{"formula": "α-Al2O3", "sg": "R-3c", "case": "Ca on Al's site next to Mg on Al's site, charge -1, spin 1/2, about C1 symmetry, nucleus: Al with 6 O at 1.82 to 1.98 Å, 1.92 Å from the atom with the most spin", "xc": "hybrid DFT (HSE06)", "remark": "the isotropic part lacks core polarization", "²⁷Al isotropic hyperfine coupling constant [MHz]": -16.9, "²⁷Al dipolar hyperfine coupling b (A∥ = a_iso + 2b) [MHz]": 0.60}
{"formula": "2H-aluminum nitride", "case": "Hf on the Al site paired with Ca on the Al site, charge -1, spin 1/2, about C1 symmetry, nucleus: Al with 4 N at 1.84 to 1.93 Å, 3.07 Å from the atom with the most spin", "xc": "hybrid DFT (HSE06)", "remark": "the isotropic part lacks core polarization", "²⁷Al isotropic hyperfine coupling constant [MHz]": -4.58, "²⁷Al dipolar hyperfine coupling b (A∥ = a_iso + 2b) [MHz]": 6.45}